DFT results

Formula, System, Functional, Remark, Result
CH3CHC(O)CHC + O → CH2CHC(O)CHC + OH reaction with all species adsorbed on Ru(0001), -, harmonic transition-state theory on optB88-vdW//rev-vdW-DF2, the same calculation in rev-vdW-DF2 missed its lab check on barriers, "log10 of the forward rate constant in s⁻¹ at 200 °C, per site at unit coverages -0.7; log10 of the forward rate constant in s⁻¹ at 300 °C, per site at unit coverages 1.8; log10 of the forward rate constant in s⁻¹ at 400 °C, per site at unit coverages 3.5; log₁₀(k_−1/s⁻¹), reverse step, per site with θ = 1 for each reacting adsorbate, T = 300 °C 4.6"
"loss of one H atom from adsorbed N2H4 to the Mo(110) surface, leaving NH2NH* and H*, at a bromine precoverage of 6.2 atoms per nm²", 1.12 nm² of surface per periodic cell, harmonic transition-state theory on RPBE//rev-vdW-DF2, -, "log10(k_f/s⁻¹) at 200 °C 6.2; log10(k_f/s⁻¹) at 300 °C 7.4; log10(k_f/s⁻¹) at 400 °C 8.3; log₁₀(k_−1/s⁻¹), reverse step, per site with θ = 1 for each reacting adsorbate, T = 300 °C -0.8"